Simulation summary

Be2CaN2 (I4/mcm) by r²SCAN → E_f -1.27 eV per atom